DFT results

NbP (niobium phosphide) (I4_1md, #109)
functional: LAK
minimum optical phonon frequency ω_min at the Γ point (imaginary modes negative): 150.8 cm⁻¹

Ni4GeSi (P-6m2)
functional: PBEsol
electronic density of states near the Fermi level (within about 0.2 eV): 0.583 states/eV per atom

Fe2CoPd2 (I4mm)
functional: PBEsol
mean atomic volume: 12.7 A^3/atom

ordered PbS0.5Se0.5, freestanding sheet
functional: rev-vdW-DF2
average nearest-neighbor distance: 2.840 Å
z_max − z_min of the atomic positions: 8.919 Å
lattice constant a: 4.294 Å
average of the 3 shortest interatomic distances from the Pb site: 2.971 Å

PtPdSi (F-43m, #216)
functional: r2SCAN
mean atomic volume: 15.3 A^3/atom

Cu2NbN2Br (P-6m2)
functional: LDA
electronic density of states near the Fermi level (within about 0.2 eV): 0.706 states/eV per atom

Hf3S5Se (P3m1, #156)
functional: PBE+D3(BJ)
electron effective mass m*: 0.55 m0

MnB2 (P6/mmm), -1.2% biaxial strain in the (11-20) plane
functional: PBE
remark: not the ground state
net magnetic moment μ: 0.58 μB/atom
observed: unstrained MnB2 (AlB2 type, P6/mmm): saturation moment per atom = 0.0833 μB (bulk magnetic measurements)